First-principles data

Compound & Symmetry & System & Method & Electron work function [eV] \\
\hline
(110)-oriented half-Heusler BiLuNi surface & - & no spin & DFT (r2SCAN) & 3.7 \\
(100)-oriented tetragonal AgAuNa$_{4}$ surface & I422 & - & DFT (r2SCAN) & 2.5 \\